First-principles data

1. Fe$_{3}$OF$_{5}$ [C2/m]: r²SCAN+U spacing between the uppermost valence band and the next one of like spin 0.16 eV, energy separation between the spin-up and spin-down valence-band maxima 0.57 eV
2. CsPu3F10 [Cm]: r2SCAN meta-GGA magnetic moment per atom 0.00 μ_B/atom
3. Rb2Np2ZrS6 [C2/m]: r²SCAN+rVV10 electron effective mass m$_{e}$* along the b direction 0.22 mₑ, electron effective mass m* along a direction tilted 5° from the reciprocal axis a* 0.66 mₑ, effective electron mass at 5° to the c direction 1.6 mₑ
4. C$_{14}$H$_{32}$Br$_{6}$P$_{2}$Se [P$\bar{1}$]: r²SCAN+rVV10 compression modulus 14 GPa